First-principles data

| Formula | Symmetry | System | Theory | Computed Eg [eV] |
|---|---|---|---|---|
| GeSb₂Se₄ | R3̄m | -1.5% uniaxial strain along [0001] | SCAN | 0.2 |
| BiHgLiMg | F4̄3m | - | r²SCAN+D3(BJ) | 0.2 |
| GeInIr₂ | P4/mmm | - | hybrid DFT (HSE06) | 0.0 |
| AuMgO₂ | C2/m | - | DD-RSH-CAM | 1.7 |
| Al₄As₄HgSe | R3m | - | hybrid DFT (HSE06) | 1.9 |
| GaKMg₂S₄ | I4̄2m | on the lattice of Mg2AgGaS4 | r²SCAN+rVV10+SOC | 3.7 |
| BeCaTe₃Zn | P3m1 | - | HSE12s | 2.3 |
| CuNbRu₂W₂ | P4mm | on the lattice of Ta2NbRu2Cu | DFT-PBEsol | 0.0 |
| MnIrCoGe | F-43m | at 6 GPa | hybrid DFT (HSE06) | 0.0 |
| AlAsIn₅Sb₅ | P3m1 | - | HLE16 | 0.0 |
| GeLi₂MgS₂Se₂ | C2 | - | hybrid DFT (HSE06) | 3.2 |
| GeZn | Cm | - | HISS | 0.0 |